DFT results

Ti₄Ir₂Si₃Ge (#8) | HSE12+SOC | density of states within about 0.4 eV of the Fermi level: 0.260 states/eV per atom
TiTa₄Re₅ (#123) | DFT-HSE06 | elastic constant C33: 513.2 GPa | elastic constant C44: 121.7 GPa | Poisson's ratio (Hill average): 0.294 | longitudinal speed of sound in a polycrystal: 5.177 km/s | transverse speed of sound in a polycrystal: 2.795 km/s | elastic Debye temperature: 369.5 K
NiF₃ (#221) | SOGGA | calculated band gap: 0.00 eV
NaLi₂AcP₂ (#164) | DFT-PBEsol | formation energy: -0.91 eV/atom
La3YAu4Pb4 (C2/m) | PET-OMat-S (machine-learned potential) (remark: without LO-TO splitting) | highest zone-center phonon frequency: 140 cm-1
CH₇P₇O₄ (#7), at 4.5 GPa | rVV10 (remark: doubtful) | hole mass (harmonic mean over directions): 1.286 m_e
C₆F₆ (#14) | HSE06+D3 | mean electron effective mass: 0.66 m_e
Cs2TaOBr5 (I4mm), at 6 GPa | ωB97X | calculated smallest direct gap: 7.454 eV
NaLiZrF₆ (#149), on the lattice of NaLiTiF6 | DFT (LDA) (remark: doubtful) | mean electron effective mass: 4.61 m_e
Ti4PbC3 (P63/mmc) | DFT-r2SCAN | calculated band gap: 0.00 eV
ZrCrGe (#139) | MACE-MPA-0 (machine-learned potential) (remark: not the ground state) | shear modulus (Hill average): 66.49 GPa | Young's modulus (Hill average): 168.2 GPa | elastic constant C11: 145.5 GPa | elastic constant C12: 91.99 GPa | elastic constant C13: 86.26 GPa | elastic constant C33: 297.9 GPa
YRhP (#109) | DFT-PBEsol | formation energy: -1.32 eV/atom